1. orthorhombic CdZn2O3 in Cmc21, orthorhombic, lithium on the zinc site: the study of a defect (r2SCAN+rVV10, against HSE06's band edges, with one trapped carrier's self-interaction removed) dopant formation energy at mid-gap 1.08 eV
2. triclinic Cs2Sb2TeS3 in P-1, triclinic, tin on the antimony site: the study of a defect (r2SCAN+rVV10, against HSE06's band edges, with one trapped carrier's self-interaction removed) dopant formation energy at mid-gap 0.60 eV
3. orthorhombic ZnAlNS in Pca21, orthorhombic, beryllium on the aluminum site: the study of a defect (r2SCAN, against HSE06's band edges) dopant formation energy at mid-gap 0.94 eV
4. monoclinic Cs3RbTlAl3S8 in C2, monoclinic, beryllium on the aluminum site: the study of a defect (r2SCAN, against HSE06's band edges, with one trapped carrier's self-interaction removed) dopant formation energy at mid-gap 0.58 eV
5. rhombohedral BiAs3O6 in R-3m, rhombohedral, germanium on the arsenic site: the study of a defect (r2SCAN+rVV10, against HSE06's band edges) dopant formation energy at mid-gap 1.93 eV
6. rhombohedral ZnAlON in R32, rhombohedral, beryllium on the aluminum site: the study of a defect (r2SCAN, against HSE06's band edges, with one trapped carrier's self-interaction removed) dopant formation energy at mid-gap 1.93 eV
7. triclinic Mg2HgSn3I12 in P-1, triclinic, indium on the tin site: the study of a defect (r2SCAN+rVV10, against HSE06's band edges, with one trapped carrier's self-interaction removed) dopant formation energy at mid-gap 0.50 eV
8. monoclinic Mg3B2N4 in P2/c, monoclinic, lithium on the magnesium site: the study of a defect (r2SCAN, against HSE06's band edges, with one trapped carrier's self-interaction removed) dopant formation energy at mid-gap 1.46 eV
9. monoclinic AlRhBr2Cl4 in C2/c, monoclinic, beryllium on the aluminum site: the study of a defect (r2SCAN+rVV10, against HSE06's band edges) dopant formation energy at mid-gap 1.58 eV